compound & space group & system & method & remark & result & experiment \\
\hline
Ba$_2$V$_3$O$_8$ & Pba2 & - & r2SCAN+U & - & E$_f$ -2.8 eV/atom & - \\
Li7TlCo8C32O32 & R3m & - & DFT-r2SCAN & - & net magnetic moment μ 0.0 μB per atom & - \\
Pd6SiAs & Pmc21 & - & DFT-r2SCAN & - & cell volume per atom 15 Å3/atom & - \\
CsKSi2 & C2/c & - & r2SCAN+rVV10 & - & E$_f$ -0.1 eV/atom & - \\
CaAgN & I4/mmm & - & r2SCANh & - & E$_f$ -0.4 eV/atom & - \\
CFe₂SiU & Cmcm, No. 63 & - & DFT-r2SCAN & - & calculated energy gap 0.0 eV & - \\
BaCaNi3Ge2 & Pmma & (001) surface & DFT-r2SCAN & - & r2SCAN-calculated hydrogen adsorption energy ΔE_H -1.09 eV; ΔE$_{ads}$(CO) at the r²SCAN level -1.59 eV; r2SCAN adsorption energy of H relative to that of CO 0.50 eV & - \\
Ru$_2$TaSb & I4/mmm & - & DFT-PBEsol & - & volumetric mass density 13.30 g/cm^3; ΔE vs. competing phases 128 meV per atom; DOS(E$_F$) 0.39 per eV per atom & - \\
weberite-type La$_3$TaO$_7$ & - & - & DFT-r2SCAN & - & calculated energy gap 4.0 eV & band gap = 4.6 eV (orthorhombic weberite) \\
Ba$_{24}$Sb$_7$(BO$_3$)$_8$Cl & Cm & - & HSEsol & - & E$_f$ -2.5 eV/atom & - \\
TiAlB$_4$ & P6/mmm & - & DFT-r2SCAN & - & calculated energy gap 0.0 eV & - \\
Cs$_2$Zr$_3$Nb$_6$Sn$_4$C$_6$ & R$\bar{3}$ & - & DFT-r2SCAN & - & E$_f$ -0.6 eV/atom & - \\
ScTa$_{27}$As$_{18}$S$_{18}$ & Cm & - & DFT-r2SCAN & - & E$_f$ -0.9 eV/atom & - \\
CsAlGeO$_4$ & Pna2$_1$ & - & DFT-HSE06 & - & calculated energy gap 5.7 eV & - \\
Cs₂NdS₄Sc & P2/c, No. 13 & (121) surface plane & r2SCAN+rVV10 & 4f levels left out & VBM depth below vacuum 4.4 eV & - \\
Rb$_2$Ba$_4$Sr$_2$Ti$_7$O$_{20}$Cl$_2$ & Fmm2 & - & r2SCAN+rVV10 & - & cell volume per atom 14 Å3/atom & - \\